Computed values

HSE06 run on Li2B2S5 (Cmcm) finished: computed energy band gap = 3.42 eV
r2SCAN run on SrCu2Ga (R-3m) finished: ρ(300 K) for 8 nm × 8 nm wire from r2SCAN = 16.6 uOhm cm
an independent-particle absorption spectrum (r2SCAN+rVV10, shifted to HSE06's gap) run on ordered KBa0.5Sr0.5As (R3m) finished: independent-particle electronic dielectric constant = 5.87, long-wavelength birefringence in the independent-particle approximation = 0.010, independent-particle refractive index in the long-wavelength limit = 2.42, difference in optical absorption threshold between polarizations = 0.03 eV, computed optical absorption edge minus bandgap = 0.35 eV
PET-MAD, by classical dynamics run on RbK2InP2 (Ibam), temperature: 800 finished: mean linear thermal expansion coefficient from 300 to 800 K by molecular dynamics with a universal interatomic potential = 25.2 ppm/K
PBEsol run on Mg2IrH3 (Fmmm) finished: net spin moment = 0.00 Bohr magnetons per atom
HSE06 run on LiAgTe (F-43m) finished: computed energy band gap = 1.64 eV
r2SCAN run on SrSn2 (Imma) finished: density ρ = 5.73 g/cm3, formation energy with respect to competing phases = 98 meV per atom, cohesion energy = 3.28 eV/atom, N(EF) = 0.43 per eV per atom
HSE06, on the structure from r2SCAN+rVV10, of the electrons alone, at long wavelengths run on B2 cesium chloride finished: HSE06 birefringence = 0.000, HSE06 refractive index = 1.656; vs experimental value: refractive index = 1.6418 (cubic, at 589 nm, 298 K)
r2SCAN run on Pt4PbSb3 (Imm2) finished: mean atomic volume = 21.2 A^3/atom
r2SCAN run on InGa2S3 (Cm) finished: mean atomic volume = 24.1 A^3/atom
PBE with spin-orbit coupling, by independent particles and with the shift to HSE06's gap, where absorption reaches 1 per μm run on AuGaO3 (Pmma), gap: HSE06, wavelength: 589, thickness: 500 (remark: by direct transitions alone, 0.22 eV above the indirect gap) finished: threshold energy hν for an absorption coefficient of 1 per μm including the spin-orbit interaction = 2.94 eV
HSE06, on the structure from r2SCAN run on CsLi2Re3O12 (R-3c) finished: ε∞ (HSE06) = 2.44